crystal  space group  theory  result
Hg2Zn2(SO4)3  C2/c  r2SCAN meta-GGA  density 4.81 g/cm³; energy above competing phases 38 meV/atom; cohesive energy 3.80 eV/atom
RbMo2SbO8  P2/c  r2SCAN meta-GGA  density 4.39 g/cm³; energy above competing phases 30 meV/atom; cohesive energy 5.11 eV/atom
monoclinic LaP5 (lanthanum pentaphosphide)  P21/m, no. 11  r2SCAN meta-GGA  density 3.67 g/cm³; energy above competing phases -14 meV/atom; cohesive energy 4.17 eV/atom
NaZn3ScS5  P-3m1  r2SCAN meta-GGA  density 3.55 g/cm³; energy above competing phases 17 meV/atom; cohesive energy 3.81 eV/atom
triclinic KHCO3 (potassium bicarbonate)  P1, no. 1  DFT (PBEsol)  density 2.13 g/cm³
cubic PtSnTe  P213, no. 198  r2SCAN meta-GGA  density 10.46 g/cm³; energy above competing phases 14 meV/atom; cohesive energy 4.29 eV/atom
rhombohedral Tl2NiPtO6  R3, no. 146  r2SCAN+U  density 10.61 g/cm³; energy above competing phases 81 meV/atom
monoclinic Rh7Bi4S4  C2/m, no. 12  r2SCAN meta-GGA  density 9.69 g/cm³; energy above competing phases 8 meV/atom; cohesive energy 4.34 eV/atom; states at Fermi level 0.51 per eV per atom
tetragonal Hf2Ta3Se2  I4/mmm, no. 139  vdW-DF3-opt2  density 12.91 g/cm³; energy above competing phases 60 meV/atom; states at Fermi level 0.66 per eV per atom
monoclinic (NH4)3Si4H8Cl3  P2, no. 3  r2SCAN+rVV10  density 1.42 g/cm³; energy above competing phases 33 meV/atom; cohesive energy 3.21 eV/atom
tetragonal Pb2IF3  P4/nmm, no. 129  r2SCAN+rVV10  density 7.63 g/cm³; energy above competing phases 12 meV/atom; cohesive energy 3.85 eV/atom
LiNO2  Imm2  r2SCAN+D4  density 2.21 g/cm³; energy above competing phases 130 meV/atom